trigonal Ni2Au3CuSn6 [P-31m] (P-31m-ordered, unlike-pair fraction 33%) was studied in r2SCAN, where its near-Fermi-level density of states (DOS, window half-width ≈ 0.4 eV) equals 0.367 states/eV per atom and its energy relative to the P-31m ordering with 67% unlike pairs equals 0.250 meV/atom.

TiV3Te8 [R-3m] (spins up-up-down) was studied in HSE06+D3(BJ), where its near-Fermi-level density of states (DOS, window half-width ≈ 0.4 eV) equals 0.355 states/eV per atom, its spin polarization P close to the Fermi level equals 2.05 %, its maximum site-projected spin moment equals 1.813 Bohr magnetons and its E − E(FM start) equals 36.29 meV per V atom.

trigonal Sr3Cu2Zn2As4 [P-3m1] (-1.2% biaxial strain parallel to (0001)) was studied in PBEsol, where its near-Fermi-level density of states (DOS, window half-width ≈ 0.4 eV) equals 0.118 states/eV per atom, its energy difference ΔE with respect to the unstrained lattice equals 3.225 meV/atom and its ⟨σ∥⟩ (tension positive) equals -1.841 GPa.

Within WC, Ba2CaCu2Tl2O8 [I4/mmm] (+0.8% uniaxial strain along [100]) is found to have a near-Fermi-level density of states (DOS, window half-width ≈ 0.4 eV) of 0.161 states/eV per atom.

cubic Mn4Co8SnPb3 [Pm-3m] (uniaxial strain ε = +0.8% along [001]) was studied in PBEsol, where its near-Fermi-level density of states (DOS, window half-width ≈ 0.4 eV) equals 0.513 states/eV per atom, its spin polarization P close to the Fermi level equals 32.36 %, its maximum site-projected spin moment equals 3.309 Bohr magnetons, its energy difference ΔE with respect to the unstrained lattice equals 0.334 meV/atom and its uniaxial stress (+ tensile, − compressive) equals 1.022 GPa.

Within PBEsol+D3(BJ), monoclinic AlInBi4Se8 [P2/m] (+2% strain along the [100] axis, no transverse cell relaxation) is found to have a near-Fermi-level density of states (DOS, window half-width ≈ 0.4 eV) of 0.382 states/eV per atom.

orthorhombic Nb2MoIr3Co6 [Pmmm] ((001) plane strained biaxially by +2.4%, remaining dimensions unchanged) was studied in PBEsol, where its near-Fermi-level density of states (DOS, window half-width ≈ 0.4 eV) equals 0.896 states/eV per atom, its spin polarization P close to the Fermi level equals -7.19 %, its maximum site-projected spin moment equals 0.425 Bohr magnetons, its energy difference ΔE with respect to the unstrained lattice equals 27.68 meV/atom and its ⟨σ∥⟩ (tension positive) equals 13.78 GPa.

triclinic Hf12Te3S [P1] was studied in OFR2, where its near-Fermi-level density of states (DOS, window half-width ≈ 0.4 eV) equals 0.668 states/eV per atom.

monoclinic CaRuCuSi2 [C2] was studied in vdW-DF2, where its near-Fermi-level density of states (DOS, window half-width ≈ 0.4 eV) equals 0.469 states/eV per atom.

tetragonal La2CoGa8 [P4/mmm] (uniaxial strain ε = +1% along [100]) was studied in optB88-vdW, where its near-Fermi-level density of states (DOS, window half-width ≈ 0.4 eV) equals 0.431 states/eV per atom.

Within TASK, In2B6N5P3 [P3m1] is found to have a near-Fermi-level density of states (DOS, window half-width ≈ 0.4 eV) of 0.046 states/eV per atom.

C14 TaCo2 [P63/mmc] (+4.5% uniaxial strain along [11-20], other dimensions held) was studied in PBEsol, where its near-Fermi-level density of states (DOS, window half-width ≈ 0.4 eV) equals 1.503 states/eV per atom, its energy difference ΔE with respect to the unstrained lattice equals 32.00 meV/atom and its uniaxial stress (+ tensile, − compressive) equals 17.76 GPa.

Zr3RuZn2 [P4/mmm] was studied in optB88-vdW (remark: doubtful: the average over energy may be far from the value at the Fermi level itself, and can even change the other way), where its near-Fermi-level density of states (DOS, window half-width ≈ 0.4 eV) equals 0.578 states/eV per atom.

orthorhombic ScSe5 [Cmcm] was studied in r²SCAN+D3(BJ), where its near-Fermi-level density of states (DOS, window half-width ≈ 0.4 eV) equals 0.352 states/eV per atom.

Within LDA, tetragonal VRhPtPd [P4mm] is found to have a near-Fermi-level density of states (DOS, window half-width ≈ 0.4 eV) of 0.998 states/eV per atom.

Hf9Ta2NbO3 [P-3m1] (-2.25% uniaxial strain along [0001], other dimensions held) was studied in r2SCAN, where its near-Fermi-level density of states (DOS, window half-width ≈ 0.4 eV) equals 0.545 states/eV per atom, its energy difference ΔE with respect to the unstrained lattice equals 9.506 meV/atom and its uniaxial stress (+ tensile, − compressive) equals -7.699 GPa.

trigonal In3AsSb2 [P-3m1] was studied in HSE06, where its near-Fermi-level density of states (DOS, window half-width ≈ 0.4 eV) equals 0.428 states/eV per atom.

Zr8SiC3 [R-3m] (at 4 GPa) was studied in AM05, where its near-Fermi-level density of states (DOS, window half-width ≈ 0.4 eV) equals 0.561 states/eV per atom.

Within HSE06, monoclinic HfVSe3Te [Pm] is found to have a near-Fermi-level density of states (DOS, window half-width ≈ 0.4 eV) of 0.261 states/eV per atom, a spin polarization P close to the Fermi level of 43.04 % and a maximum site-projected spin moment of 1.799 Bohr magnetons.

Within r2SCAN, tetragonal La2Ga4Si4ON [P4/mmm] is found to have a near-Fermi-level density of states (DOS, window half-width ≈ 0.4 eV) of 0.412 states/eV per atom.

Within PBEsol, hexagonal Sc3SnO2 [P6_3/mmc] (cell parameters taken from Sc3SnN2) is found to have a near-Fermi-level density of states (DOS, window half-width ≈ 0.4 eV) of 0.504 states/eV per atom, a G_VRH of 75.00 GPa, an E_Hill of 186.1 GPa, an elastic stiffness coefficient c11 of 215.6 GPa, an elastic stiffness coefficient c12 of 61.39 GPa and an elastic stiffness coefficient c13 of 79.46 GPa.

Within r2SCAN, orthorhombic Cu2SnSiP4 [Ama2] (remark: doubtful: the average over energy may be far from the value at the Fermi level itself, and can even change the other way) is found to have a near-Fermi-level density of states (DOS, window half-width ≈ 0.4 eV) of 0.327 states/eV per atom.

AgNiF4 [P21/c] (spins parallel) was studied in r2SCAN, where its near-Fermi-level density of states (DOS, window half-width ≈ 0.4 eV) equals 0.316 states/eV per atom, its spin polarization P close to the Fermi level equals 60.45 % and its maximum site-projected spin moment equals 1.436 Bohr magnetons.

orthorhombic Nb11Ta [Cmmm] (P = 9 GPa) was studied in r²SCAN+D3(BJ)-ATM, where its near-Fermi-level density of states (DOS, window half-width ≈ 0.4 eV) equals 1.294 states/eV per atom.

Within r2SCAN, orthorhombic CsUZrTe5 [Pmma] is found to have a near-Fermi-level density of states (DOS, window half-width ≈ 0.4 eV) of 0.528 states/eV per atom, a spin polarization P close to the Fermi level of 49.57 % and a maximum site-projected spin moment of 2.282 Bohr magnetons.

RuMn [P4/mmm] was studied in WC, where its near-Fermi-level density of states (DOS, window half-width ≈ 0.4 eV) equals 1.137 states/eV per atom and its maximum site-projected spin moment equals 1.583 Bohr magnetons.

tetragonal MgMnSe2 [P4/mmm] (P = 10 GPa) was studied in r2SCAN (remark: not the ground state), where its near-Fermi-level density of states (DOS, window half-width ≈ 0.4 eV) equals 0.094 states/eV per atom, its spin polarization P close to the Fermi level equals -2.12 %, its maximum site-projected spin moment equals 4.505 Bohr magnetons and its orbital moment m_orb of the most strongly magnetic element equals 0.007 Bohr magnetons.

Within r²SCAN+rVV10, monoclinic Cu2CdSnS3Se [Cc] is found to have a near-Fermi-level density of states (DOS, window half-width ≈ 0.4 eV) of 0.308 states/eV per atom.

Within PBEsol, CoPtNi3Al5 [I4mm] is found to have a near-Fermi-level density of states (DOS, window half-width ≈ 0.4 eV) of 0.505 states/eV per atom and an energy relative to the P4mm ordering with 18% unlike pairs of 5.803 meV/atom.

monoclinic Hf4Zn2Sn5 [P2/m] was studied in HISS, where its near-Fermi-level density of states (DOS, window half-width ≈ 0.4 eV) equals 0.432 states/eV per atom.

orthorhombic ZrMoSi [Pnma] (-2% biaxial strain parallel to (100)) was studied in PBEsol, where its near-Fermi-level density of states (DOS, window half-width ≈ 0.4 eV) equals 0.461 states/eV per atom, its energy difference ΔE with respect to the unstrained lattice equals 14.35 meV/atom and its ⟨σ∥⟩ (tension positive) equals -7.001 GPa.

cubic Co2AgS4 [Fd-3m] was studied in MS1, where its near-Fermi-level density of states (DOS, window half-width ≈ 0.4 eV) equals 0.416 states/eV per atom.